Q: What does harmonic transition-state theory on optB88-vdW//rev-vdW-DF2 give for MoO₂Br₂(ads) → MoO₂Br(ads) + Br(ads) on Mo(110) at a C₂H₅ precoverage of 3.6 nm⁻² (periodic surface cell of 1.12 square nanometres) (remark: the same calculation in rev-vdW-DF2 missed its lab check on clean surfaces' barriers; the layer rearranges into a higher form than its reference, and a lower one may exist; the barrier may be too high, as the path starts above the reactants' lowest state; the saddle has no imaginary mode on a rigid slab; may be too fast, as any rise to the separated fragments isn't counted)?
A: The log10 of the forward rate coefficient in s⁻¹ at 200 °C is 3.9, the log10 of the forward rate coefficient in s⁻¹ at 300 °C is 5.4 and the log10 of the forward rate coefficient in s⁻¹ at 400 °C is 6.4.

Q: What does harmonic transition-state theory on RPBE//rev-vdW-DF2 give for (CH₃)₂NNH₂* + O* → CH₃N(CH₂)NH₂* + OH* on Ru(0001)?
A: The log₁₀(k1/s⁻¹), forward step, per site with θ = 1 for each adsorbed reactant, T = 200 °C is -2.4, the log₁₀(k1/s⁻¹), forward step, per site with θ = 1 for each adsorbed reactant, T = 300 °C is 0.2, the log₁₀(k1/s⁻¹), forward step, per site with θ = 1 for each adsorbed reactant, T = 400 °C is 2.0 and the log₁₀(k_−1/s⁻¹), reverse step, per site with θ = 1 for each reacting adsorbate, T = 300 °C is 3.1.